Calculated properties

ordered MoSe0.5Te1.5 in C2/m, nanosheet, 1 layer by r2SCAN+rVV10 -> cleavage energy E_cl 0.35 J/m^2
Ge2ZrF8 in C2/m, sheet, 3 layers by rVV10 -> cleavage energy E_cl 0.29 J/m^2
digallium pentatelluride in C2/m, nanosheet, 1 layer by HSE06+D3 -> cleavage energy E_cl 0.21 J/m^2
In2SiS2Se in P-1, sheet, 1 layer by r2SCAN+rVV10 -> cleavage energy E_cl 0.37 J/m^2
HfSnPtSe6 in Cm, sheet, 2 layers by rVV10 -> cleavage energy E_cl 0.43 J/m^2
TiS5 in Cmcm, nanosheet, 1 layer by MACE-MPA-0+D3(BJ) (machine-learned potential) -> cleavage energy E_cl 0.36 J/m^2
TeAsI in P21/m, nanosheet, 1 layer by rVV10 -> cleavage energy E_cl 0.34 J/m^2
Pt2MnSe6 in C2/m, nanosheet, 2 layers by rVV10 -> cleavage energy E_cl 0.44 J/m^2
germanium phosphide in R-3m, nanosheet, 2 layers by rVV10 -> cleavage energy E_cl 0.41 J/m^2
TeAsCl in P63mc, nanosheet, 5 layers by r2SCAN+D3(BJ) -> cleavage energy E_cl 0.72 J/m^2
TiAsS4 in P2/m, nanosheet, 1 layer by rev-vdW-DF2 -> cleavage energy E_cl 0.34 J/m^2
ordered ScOCl0.5Br0.5 in Pmm2, nanosheet, 1 layer by r2SCAN+D3(BJ)-ATM -> cleavage energy E_cl 0.18 J/m^2
SnZrS4 in C2/m, nanosheet, 2 layers by r2SCAN+D3(BJ) -> cleavage energy E_cl 0.33 J/m^2
Sn2Te3 in Pnma, nanosheet, 1 layer by vdW-DF3-opt2 -> cleavage energy E_cl 0.50 J/m^2
Ac2SiBr2 in P-3m1, nanosheet, 3 layers by r2SCAN+D3(BJ)-ATM -> cleavage energy E_cl 0.17 J/m^2
γ-indium monoselenide in R3m, nanosheet, 3 layers by r2SCAN+D3(BJ) -> cleavage energy E_cl 0.26 J/m^2